First-principles data

structurally distorted (100)-oriented cubic TaN with a bare surface, surface Ta atom (bonded to 5 N, and to 2 F and W of the adsorbate; level with the adsorbate-free surface's top heavy atom) beside intact adsorbed WF6, coverage 0.65 per nm²; PBEsol ΔSCF on r2SCAN+rVV10 geometries (remark: its lab check passed, but had no case like this; the thin slab distorts; the surface is metastable, as it has a lower form; a lower magnetic state wasn't used; the slab is probably too thin, so it may be 0.4 eV off; a bond of the surface opens); Ta 4f7/2 chemical shift referenced to the substrate's own Ta 4f7/2 line 0.00 eV